## Li5NI2 in Immm
PET-OMAD-S+D3(BJ) (machine-learned potential) results
frequency of the lowest Γ-point optical mode (negative values denote imaginary frequencies): 61.28 cm^-1

## lutetium sesquioxide (Lu2O3) in Cmcm
hybrid DFT (HSE06) results
calculated E_g: 4.1 eV
lab value: Lu2O3 (cubic, Ia-3): band gap = 5.8 eV

## Tl2SnF6 in Fm-3m
HSE06@PBE results
calculated E_g: 5.6 eV

## K2BrI in P4/mmm
DFT (LDA) results
frequency of the lowest Γ-point optical mode (negative values denote imaginary frequencies): 31.48 cm^-1
mean electronic dielectric constant ε_∞: 2.934
direction-averaged n(0): 1.713
optical anisotropy Δn (n_e − n_o): -0.005

## ScCr4C4 in I4/m, +1% axial strain in the [110] direction
vdW-DF-cx results
N(E) within ~0.2 eV of E_F: 0.768 states/eV per atom

## MgLaIrGe2 in I-4m2, +3.6% axial strain in the [001] direction
rMGGAC results
N(E) within ~0.2 eV of E_F: 0.404 states/eV per atom

## NiPt3Si8 in Pm-3m, +1.2% isotropic strain within the (110) plane
DFT (PBEsol) results
remark: doubtful
E_strain: 0.642 meV per atom

## BaAl2TiO6 in R-3, same cell size and shape as BaAl2HfO6
hybrid DFT (HSE06) results
calculated smallest valence-to-conduction band gap at the same k-point: 4.782 eV
median optical excitation energy: 10.15 eV

## MgCdPt4Ga2 in Cmmm
r²SCAN+rVV10 results
mean atomic volume: 15 Å^3/atom

## RbKPb2P2 in P3m1, same cell size and shape as RbKPb2As2
M06-SX results
calculated smallest valence-to-conduction band gap at the same k-point: 1.086 eV

## BiAt3 in R-3
r²SCAN+D3(BJ) results
ΔH_f: -0.7 eV atom⁻¹

## Sr2ZrPbO6 in Pmma
MACE-MPA-0+D3(BJ) (machine-learned potential) results
highest zone-center phonon frequency of the computed cell: 689.6 cm^-1
energy per atom referenced to the C2/m atomic arrangement: 5.106 meV per atom

## strontium dibromide (SrBr2) in R-3m
r²SCAN+D3(BJ) results
bulk elastic modulus: 15 GPa

## YSc6InN8 in C2/m, +3% biaxial strain in the (001) plane, other dimensions held
DFT (r2SCAN) results
directionally averaged hole effective mass (harmonic mean): 0.427 m0
mean in-plane normal stress in the tension-positive convention: 12.52 GPa

## AgCu2AsSe4 in I-42m
DFT (r2SCAN) results
mean atomic volume: 23 Å^3/atom

## Pd2Au3CoIn3 in P-62m, under 5 GPa
PET-OMat-S (machine-learned potential) results
mean atomic volume: 17 Å^3/atom

## Fe4Ir2GaSi in P-4m2
DFT (r2SCAN) results
mean atomic volume: 13 Å^3/atom

## V5In4 in I4/mmm
PET-OMat-S (machine-learned potential) results
remark: without LO-TO splitting
highest optical phonon frequency at Γ: 289 cm^-1

## Sr3Y2MoO9 in P-3m1, same cell size and shape as Ba3Y2MoO9
GW (G0W0@r²SCAN) results
calculated E_g: 3.6 eV

## cubic trihafnium tetranitride in I-43d, +1.2% axial strain in the [111] direction
DFT (PBEsol) results
directionally averaged hole effective mass (harmonic mean): 0.564 m0
E_strain: 1.636 meV per atom
longitudinal stress in uniaxial tension (+) or compression (−): 4.089 GPa

## Cr3Te2Se2 in C2/m
DFT (r2SCAN) results
N(E) within ~0.2 eV of E_F: 0.322 states/eV per atom
spin polarization near E_F: 99.76 %
G_VRH: 28.93 GPa
E_VRH: 73.70 GPa
largest local magnetic moment (spin contribution): 3.640 μB
Poisson's ratio (Voigt–Reuss–Hill average): 0.274

## Zr2VS4Te2 in Cm, +4.5% shear strain between [010] and [001]
BEEF-vdW results
N(E) within ~0.2 eV of E_F: 0.471 states/eV per atom
spin polarization near E_F: 78.64 %
largest local magnetic moment (spin contribution): 1.302 μB

## LuCr2AlO6 in R3
DFT (r2SCAN) results
bulk elastic modulus: 215 GPa

## Hf2CrSi2 in C2/m, ferromagnetic
DFT (PBEsol) results
ΔH_f: -0.7 eV atom⁻¹